Computed values

With r²SCAN, we obtain for the (110) surface of Nb3Ni2 (space group I4/mmm) (9.0 Å film) a surface energy γ of 2.2 J/m^2.
With PET-OMat-S (machine-learned potential), we obtain for the (100) surface of CaRuIrSi2 (space group I-4m2) (8.2 Å film) a surface energy γ of 1.9 J/m^2.
With GGA-PBEsol, we obtain for a (100)-oriented surface of orthorhombic Li2RuSnO6 (lithium ruthenium tin oxide) (space group Pnn2) (film thickness 4.9 Å) a surface energy γ of 0.6 J/m^2.
With HSE, we obtain for a (100)-oriented surface of tetragonal Zr2AuAl2 intermetallic (space group P4/mbm) (film thickness 13.1 Å) (remark: doubtful: it includes the strain energy of another functional's geometry) a surface energy γ of 2.0 J/m^2.
With vdW-DF-cx, we obtain for a (100)-oriented surface of tetragonal Ti2Ni2Al intermetallic (space group P4/mbm) (film thickness 10.1 Å) (remark: doubtful: it includes the strain energy of another functional's geometry) a surface energy γ of 2.8 J/m^2.
Calculations on a (100)-oriented surface of stannite Cu2HgGeTe4 (space group I-42m) (film thickness 12.3 Å) with SevenNet-l3i5 (machine-learned potential) yield a surface energy γ of 0.3 J/m^2.
Calculations on a (100)-oriented surface of tetragonal MgTiNi intermetallic (space group P4/nmm) (film thickness 6.0 Å) with GGA-PBEsol yield a surface energy γ of 1.8 J/m^2.
Calculations on the (11-20) surface of RhPt3 (space group R-3m) (12.4 Å film) with SevenNet-l3i5 (machine-learned potential) yield a surface energy γ of 1.4 J/m^2.
With N12, we obtain for a (11-20)-oriented surface of trigonal Y3Sb2Se (space group P-3m1) (film thickness 4.2 Å) (remark: doubtful: it includes the strain energy of another functional's geometry) a surface energy γ of 0.8 J/m^2.
Calculations on a (11-20)-oriented surface of hexagonal ZrAuCu intermetallic (space group P-6m2) (film thickness 6.7 Å) with MACE-MPA-0 (machine-learned potential) yield a surface energy γ of 1.5 J/m^2.
With DFT-LDA, we obtain for the (010) surface of Ga2AlP2Sb (space group Cm) (6.0 Å film) (remark: doubtful: it includes the strain energy of another functional's geometry) a surface energy γ of 0.9 J/m^2.
With GGA-PBEsol, we obtain for a (11-20)-oriented surface of trigonal ordered Ga0.5Al1.5NP (space group P3m1) (film thickness 7.0 Å) a surface energy γ of 0.6 J/m^2.
Calculations on a (101)-oriented surface of tetragonal Y4Ag intermetallic (space group I4/mmm) (film thickness 10.4 Å) with GGA-PBEsol yield a surface energy γ of 1.2 J/m^2.
With TM, we obtain for a (100)-oriented surface of tetragonal ScHfTi2Sb2 (scandium hafnium titanium antimonide) (space group I4mm) (film thickness 3.9 Å) (remark: doubtful: it includes the strain energy of another functional's geometry) a surface energy γ of 1.9 J/m^2.
With r²SCAN, we obtain for a (100)-oriented surface of orthorhombic sodium copper trifluoride (space group Pnma) (film thickness 5.6 Å) a surface energy γ of 0.4 J/m^2.
With r²SCAN, we obtain for a (110)-oriented surface of cubic Rh2CoAl intermetallic (space group Fm-3m) (film thickness 6.3 Å) a surface energy γ of 2.0 J/m^2.